Computed values

HSE06 run on ordered Hf0.5Ti0.5Se2 in #11 finished: calculated energy band gap = 1.1 eV
PBEsol run on fcc Pd, (111) surface, film thickness 6.8 Å finished: calculated energy band gap = 0.0 eV; vs lab value: bulk Pd (Fm-3m): band gap 0 eV (a metal, no gap)
HSE06@PBE run on B1 BaSe finished: calculated energy band gap = 2.8 eV; vs lab value: band gap 3.7 eV
HSE06 run on sphalerite-type CdSe finished: calculated energy band gap = 1.6 eV; vs lab value: band gap 1.7 eV (zincblende, 300 K)